DFT results

brannerite-type ThTi₂O₆ by derived from HSE06, and from the study of self-trapping (r2SCAN, with the carrier's self-interaction removed) -> theoretical band gap minus the self-trapped hole level depth 2.89 eV
Ba₂Sb₂O₇ (P1̄) by derived from HSE06, and from the study of self-trapping (r2SCAN, with the carrier's self-interaction removed) -> theoretical band gap minus the self-trapped hole level depth 0.97 eV
K₂ZnSe₂ (Ibam) by derived from HSE06, and from the study of self-trapping (r2SCAN, with the carrier's self-interaction removed) -> theoretical band gap minus the self-trapped hole level depth 2.33 eV
CsBrO₄ (I4₁/amd) by derived from HSE06, and from the study of self-trapping (r2SCAN+rVV10, with the carrier's self-interaction removed) -> theoretical band gap minus the self-trapped hole level depth 3.33 eV
Ba₂Cd(BO₃)₂ (C2/m) by derived from HSE06, and from the study of self-trapping (r2SCAN, with the carrier's self-interaction removed) -> theoretical band gap minus the self-trapped hole level depth 3.19 eV
scheelite-type ThGeO₄ by derived from HSE06, and from the study of self-trapping (r2SCAN, with the carrier's self-interaction removed) -> theoretical band gap minus the self-trapped hole level depth 4.17 eV